Task: estimate the PBE+D3(BJ) result for gamma-tritin tetranitride.
Answer: formation energy from the elements -0.01 eV atom⁻¹

Q: What does DFT (PBEsol) give for MgVPBr in No. 123 (remark: doubtful: it includes the strain energy of another functional's geometry)?
A: The formation energy from the elements is -0.33 eV atom⁻¹.